Simulation summary

When K2TlRhBr6 (space group R-3) is calculated with r2SCAN+rVV10, the electron occupation of the 3p subshell per potassium atom is 6.0, the occupied K 3p band centre relative to the VBM is -12.75 eV, the electron occupation of the 6s subshell per thallium atom is 1.9, the occupied Tl 6s band centre relative to the VBM is -3.84 eV, the electron occupation of the 6p subshell per thallium atom is 0.9 and the electron occupation of the 4d subshell per rhodium atom is 7.8. When NiPtSi (space group Pnma, No. 62) is calculated with DFT (r2SCAN), the electron occupation of the 3d subshell per nickel atom is 8.9, the barycentre of the filled part of the Ni 3d band referenced to the Fermi energy is -2.39 eV, the electron occupation of the 5d subshell per platinum atom is 9.0, the barycentre of the filled part of the Pt 5d band referenced to the Fermi energy is -4.66 eV, the electron occupation of the 3p subshell per silicon atom is 3.0 and the barycentre of the filled part of the Si 3p band referenced to the Fermi energy is -5.14 eV. We ran DFT (r2SCAN) on MnNiZn2 (space group Fm-3m, No. 225) and found that its electron occupation of the 3d subshell per manganese atom is 5.8, its barycentre of the filled part of the Mn 3d band referenced to the Fermi energy is -3.08 eV, its electron occupation of the 3d subshell per nickel atom is 9.0, its barycentre of the filled part of the Ni 3d band referenced to the Fermi energy is -1.79 eV, its electron occupation of the 3d subshell per zinc atom is 10 and its barycentre of the filled part of the Zn 3d band referenced to the Fermi energy is -7.53 eV. We ran DFT (r2SCAN) on Sc4ZrCo (space group C2/m) and found that its electron occupation of the 3d subshell per scandium atom is 1.9, its barycentre of the filled part of the Sc 3d band referenced to the Fermi energy is -1.19 eV, its electron occupation of the 4d subshell per zirconium atom is 3.3, its barycentre of the filled part of the Zr 4d band referenced to the Fermi energy is -1.00 eV, its electron occupation of the 3d subshell per cobalt atom is 7.9 and its barycentre of the filled part of the Co 3d band referenced to the Fermi energy is -2.00 eV. When CuHgInTe3 (space group Cm, No. 8) is calculated with r2SCAN+rVV10, the electron occupation of the 3d subshell per copper atom is 9.8, the barycentre of the filled part of the Cu 3d band referenced to the Fermi energy is -2.33 eV, the electron occupation of the 5d subshell per mercury atom is 10, the barycentre of the filled part of the Hg 5d band referenced to the Fermi energy is -7.43 eV, the electron occupation of the 5s subshell per indium atom is 1.2 and the barycentre of the filled part of the In 5s band referenced to the Fermi energy is -6.59 eV. We ran DFT (r2SCAN) on LaNiPd2Ga4 (space group R-3m, No. 166) and found that its electron occupation of the 4d subshell per palladium atom is 9.2, its barycentre of the filled part of the Pd 4d band referenced to the Fermi energy is -3.75 eV, its electron occupation of the 4s subshell per gallium atom is 1.1, its barycentre of the filled part of the Ga 4s band referenced to the Fermi energy is -6.87 eV, its electron occupation of the 4p subshell per gallium atom is 2.1 and its barycentre of the filled part of the Ga 4p band referenced to the Fermi energy is -3.57 eV. When In2Se3 (space group C2/m, No. 12) is calculated with r2SCAN+rVV10, the electron occupation of the 5s subshell per indium atom is 1.0, the occupied In 5s band centre relative to the VBM is -6.18 eV, the electron occupation of the 5p subshell per indium atom is 1.6, the electron occupation of the 4p subshell per selenium atom is 4.5 and the occupied Se 4p band centre relative to the VBM is -2.63 eV. We ran r2SCAN+rVV10 on KAsSeS (space group Cc) and found that its electron occupation of the 3p subshell per potassium atom is 6.0, its occupied K 3p band centre relative to the VBM is -12.78 eV, its electron occupation of the 4s subshell per arsenic atom is 1.8, its occupied As 4s band centre relative to the VBM is -10.33 eV, its electron occupation of the 4p subshell per arsenic atom is 2.9 and its electron occupation of the 4p subshell per selenium atom is 4.5. When Pd6CuSb (space group P4/mmm, No. 123) is calculated with DFT (r2SCAN), the electron occupation of the 4d subshell per palladium atom is 9.4, the barycentre of the filled part of the Pd 4d band referenced to the Fermi energy is -2.66 eV, the electron occupation of the 3d subshell per copper atom is 9.8, the barycentre of the filled part of the Cu 3d band referenced to the Fermi energy is -2.04 eV, the electron occupation of the 5s subshell per antimony atom is 1.6 and the barycentre of the filled part of the Sb 5s band referenced to the Fermi energy is -9.96 eV. When BTe3O3F15 (space group P63/m) is calculated with r2SCAN+rVV10, the electron occupation of the 2p subshell per boron atom is 1.0, the occupied B 2p band centre relative to the VBM is -3.67 eV, the electron occupation of the 5s subshell per tellurium atom is 0.7, the occupied Te 5s band centre relative to the VBM is -9.24 eV, the electron occupation of the 5p subshell per tellurium atom is 1.0 and the occupied Te 5p band centre relative to the VBM is -5.08 eV. When Na2AgPbF8 (space group Cmmm) is calculated with DFT (r2SCAN), the electron occupation of the 4d subshell per silver atom is 9.3, the occupied Ag 4d band centre relative to the VBM is -2.15 eV, the electron occupation of the 6s subshell per lead atom is 0.8, the occupied Pb 6s band centre relative to the VBM is -7.58 eV, the electron occupation of the 6p subshell per lead atom is 0.7 and the occupied Pb 6p band centre relative to the VBM is -4.45 eV. We ran DFT (r2SCAN) on Y3Mg2VS8 (space group R-3m, No. 166) and found that its electron occupation of the 4d subshell per yttrium atom is 1.7, its electron occupation of the 3d subshell per vanadium atom is 3.5, its occupied V 3d band centre relative to the VBM is -1.53 eV, its electron occupation of the 3p subshell per sulfur atom is 4.9 and its occupied S 3p band centre relative to the VBM is -2.27 eV. When PdGa2Br8 (space group C2/m) is calculated with r2SCAN+rVV10, the electron occupation of the 4d subshell per palladium atom is 8.9, the occupied Pd 4d band centre relative to the VBM is -1.58 eV, the electron occupation of the 4s subshell per gallium atom is 1.0, the occupied Ga 4s band centre relative to the VBM is -7.30 eV, the electron occupation of the 4p subshell per gallium atom is 1.6 and the electron occupation of the 4p subshell per bromine atom is 5.3. When MnGeOSe (space group P4/nmm, No. 129) is calculated with r2SCAN+rVV10, the electron occupation of the 3d subshell per manganese atom is 5.3, the occupied Mn 3d band centre relative to the VBM is -3.01 eV, the electron occupation of the 4s subshell per germanium atom is 1.7, the occupied Ge 4s band centre relative to the VBM is -6.91 eV, the electron occupation of the 4p subshell per germanium atom is 1.4 and the occupied Ge 4p band centre relative to the VBM is -4.35 eV. We ran DFT (r2SCAN) on Mg3Rh4As (space group I4/mmm, No. 139) and found that its electron occupation of the 4d subshell per rhodium atom is 8.7, its barycentre of the filled part of the Rh 4d band referenced to the Fermi energy is -2.50 eV, its electron occupation of the 4s subshell per arsenic atom is 1.6, its barycentre of the filled part of the As 4s band referenced to the Fermi energy is -12.60 eV, its electron occupation of the 4p subshell per arsenic atom is 3.6 and its barycentre of the filled part of the As 4p band referenced to the Fermi energy is -5.31 eV. When NaAgSn2Cl6 (space group R3, No. 146) is calculated with r2SCAN+rVV10, the electron occupation of the 4d subshell per silver atom is 9.9, the occupied Ag 4d band centre relative to the VBM is -1.49 eV, the electron occupation of the 5s subshell per tin atom is 1.9, the occupied Sn 5s band centre relative to the VBM is -4.41 eV, the electron occupation of the 5p subshell per tin atom is 1.4 and the electron occupation of the 3p subshell per chlorine atom is 5.5. We ran r2SCAN+rVV10 on BiAsO3 (space group P21/c, No. 14) and found that its electron occupation of the 4p subshell per arsenic atom is 1.8, its occupied As 4p band centre relative to the VBM is -4.13 eV, its electron occupation of the 2p subshell per oxygen atom is 5.0 and its occupied O 2p band centre relative to the VBM is -3.31 eV. When τ-MnAl (space group P4/mmm, No. 123) is calculated with DFT (r2SCAN), the electron occupation of the 3d subshell per manganese atom is 5.8, the barycentre of the filled part of the Mn 3d band referenced to the Fermi energy is -2.39 eV, the electron occupation of the 3p subshell per aluminum atom is 2.5 and the barycentre of the filled part of the Al 3p band referenced to the Fermi energy is -3.68 eV. When Ra4SeS3 (space group Cmmm, No. 65) is calculated with r2SCAN+rVV10, the electron occupation of the 4p subshell per selenium atom is 5.5, the occupied Se 4p band centre relative to the VBM is -0.57 eV, the electron occupation of the 3p subshell per sulfur atom is 5.5 and the occupied S 3p band centre relative to the VBM is -0.69 eV. We ran DFT (r2SCAN) on CeIrAl4Si2 (space group P4/mmm, No. 123) and found that its electron occupation of the 3p subshell per aluminum atom is 2.0, its barycentre of the filled part of the Al 3p band referenced to the Fermi energy is -4.22 eV, its electron occupation of the 3p subshell per silicon atom is 2.9 and its barycentre of the filled part of the Si 3p band referenced to the Fermi energy is -3.88 eV. When SrHAsO4·H2O (space group Pbca, No. 61) is calculated with DFT (r2SCAN), the electron occupation of the 2p subshell per oxygen atom is 5.0 and the occupied O 2p band centre relative to the VBM is -2.09 eV. We ran DFT (r2SCAN) on LaScZn2In2 (space group P3m1, No. 156) and found that its electron occupation of the 3d subshell per zinc atom is 9.9, its barycentre of the filled part of the Zn 3d band referenced to the Fermi energy is -7.45 eV, its electron occupation of the 5s subshell per indium atom is 1.3, its barycentre of the filled part of the In 5s band referenced to the Fermi energy is -5.91 eV, its electron occupation of the 5p subshell per indium atom is 2.9 and its barycentre of the filled part of the In 5p band referenced to the Fermi energy is -2.11 eV. When LaYCuAg (space group P4mm, No. 99) is calculated with DFT (r2SCAN), the electron occupation of the 5d subshell per lanthanum atom is 2.4, the barycentre of the filled part of the La 5d band referenced to the Fermi energy is -1.67 eV, the electron occupation of the 4f subshell per lanthanum atom is 0.2, the barycentre of the filled part of the La 4f band referenced to the Fermi energy is -1.28 eV, the electron occupation of the 4d subshell per yttrium atom is 2.2 and the barycentre of the filled part of the Y 4d band referenced to the Fermi energy is -1.92 eV. When C9H7FO (space group P-1) is calculated with r2SCAN+rVV10, the electron occupation of the 2p subshell per carbon atom is 2.8, the occupied C 2p band centre relative to the VBM is -4.72 eV, the electron occupation of the 1s subshell per hydrogen atom is 0.7, the occupied H 1s band centre relative to the VBM is -5.43 eV, the electron occupation of the 2p subshell per oxygen atom is 4.6 and the occupied O 2p band centre relative to the VBM is -3.08 eV. We ran r2SCAN+rVV10 on C7H3BaNO4 (space group C2/c, No. 15) and found that its electron occupation of the 5p subshell per barium atom is 6.0, its occupied Ba 5p band centre relative to the VBM is -10.05 eV, its electron occupation of the 2p subshell per carbon atom is 2.5, its occupied C 2p band centre relative to the VBM is -4.86 eV, its electron occupation of the 2p subshell per oxygen atom is 4.8 and its occupied O 2p band centre relative to the VBM is -2.46 eV. When Hf2ZrIn (space group P4/mmm) is calculated with DFT (r2SCAN), the electron occupation of the 5d subshell per hafnium atom is 3.0, the barycentre of the filled part of the Hf 5d band referenced to the Fermi energy is -1.54 eV, the electron occupation of the 4d subshell per zirconium atom is 3.1, the barycentre of the filled part of the Zr 4d band referenced to the Fermi energy is -1.53 eV, the electron occupation of the 5s subshell per indium atom is 1.1 and the barycentre of the filled part of the In 5s band referenced to the Fermi energy is -6.47 eV. When Y6MgRu5 (space group Immm, No. 71) is calculated with DFT (r2SCAN), the electron occupation of the 4d subshell per yttrium atom is 2.1, the barycentre of the filled part of the Y 4d band referenced to the Fermi energy is -1.77 eV, the electron occupation of the 4d subshell per ruthenium atom is 7.5 and the barycentre of the filled part of the Ru 4d band referenced to the Fermi energy is -1.48 eV. When C17H12FNO3 (space group P21, No. 4) is calculated with r2SCAN+rVV10, the electron occupation of the 2p subshell per carbon atom is 2.7, the occupied C 2p band centre relative to the VBM is -5.09 eV, the electron occupation of the 1s subshell per hydrogen atom is 0.7, the occupied H 1s band centre relative to the VBM is -5.92 eV, the electron occupation of the 2p subshell per oxygen atom is 4.3 and the occupied O 2p band centre relative to the VBM is -4.95 eV. When Ba2Mg2As3 (space group C2/m, No. 12) is calculated with r2SCAN+rVV10, the electron occupation of the 5p subshell per barium atom is 6.0, the occupied Ba 5p band centre relative to the VBM is -13.44 eV, the electron occupation of the 4s subshell per arsenic atom is 1.8, the occupied As 4s band centre relative to the VBM is -10.08 eV, the electron occupation of the 4p subshell per arsenic atom is 4.8 and the occupied As 4p band centre relative to the VBM is -2.04 eV. When Sc3RhGaAl2Si2 (space group Amm2) is calculated with DFT (r2SCAN), the electron occupation of the 4p subshell per gallium atom is 2.4, the barycentre of the filled part of the Ga 4p band referenced to the Fermi energy is -3.93 eV, the electron occupation of the 3p subshell per aluminum atom is 2.3, the barycentre of the filled part of the Al 3p band referenced to the Fermi energy is -3.97 eV, the electron occupation of the 3p subshell per silicon atom is 3.2 and the barycentre of the filled part of the Si 3p band referenced to the Fermi energy is -3.44 eV. When C16H14CuI2N2O5 (space group P-1, No. 2) is calculated with r2SCAN+rVV10, the electron occupation of the 2p subshell per carbon atom is 2.6, the occupied C 2p band centre relative to the VBM is -5.33 eV, the electron occupation of the 2p subshell per oxygen atom is 4.8, the occupied O 2p band centre relative to the VBM is -3.58 eV, the electron occupation of the 5p subshell per iodine atom is 5.0 and the occupied I 5p band centre relative to the VBM is -1.38 eV. We ran r2SCAN+rVV10 on Y4AlTeSe2 (space group P2/m, No. 10) and found that its electron occupation of the 4d subshell per yttrium atom is 2.1, its barycentre of the filled part of the Y 4d band referenced to the Fermi energy is -2.99 eV, its electron occupation of the 3p subshell per aluminum atom is 2.5, its barycentre of the filled part of the Al 3p band referenced to the Fermi energy is -1.28 eV, its electron occupation of the 5s subshell per tellurium atom is 1.6 and its barycentre of the filled part of the Te 5s band referenced to the Fermi energy is -12.67 eV.